formula & space group & functional & remark & alloy formation enthalpy from the P-6m2 parent compounds BN and GaN [meV atom⁻¹] \\
\hline
Ga5BN6 & P-62m & RPA@r2SCAN & doubtful: the cell and its end members may not have kept one structure & 135.4 \\